Calculated properties

Q: What does transition-state theory on rev-vdW-DF2//r2SCAN+rVV10 give for the etch step (*N)2(*NH)SiF + HF(g) → (*N)(*NH)SiF2 + *NH (HF breaking the Si-N back bond (to *N)) on β-Si3N4(0001) with 6.0 F and 6.0 NH per nm² (1.50 nm² cell) (remark: r2SCAN+rVV10 missed its lab check on barriers)?
A: The log10 of the forward rate per vacant site (s⁻¹) from the gas at a reactant partial pressure of 1 Torr and 25 °C is -12.5, the log10 of the forward rate per vacant site (s⁻¹) from the gas at a reactant partial pressure of 1 Torr and 250 °C is -6.3, the log10 of the forward rate per vacant site (s⁻¹) from the gas at a reactant partial pressure of 1 Torr and 600 °C is -2.9 and the log10 of the rate constant in s⁻¹ for reaction from the adsorbed state at 25 °C is -5.6.